Computed values

Crystal & System & Theory & Remark & C_Q(¹⁷O) [MHz] & η$_Q$ \\
\hline
a-InGaZnO$_4$ model prepared by cooling at 3 K/ps & O atom (bonded to 1 In and 2 Ga; 2.52 Å from the defect) at interstitial H (charge -1; as H on metal; nearest metals Zn at 1.8 Å, In at 2.0 Å, In at 2.4 Å, Ga at 2.7 Å and Ga at 2.7 Å) & r²SCAN & such values missed their lab check; a learned potential made the glass; usually not the lowest form at this charge & 3.71 & 0.39 \\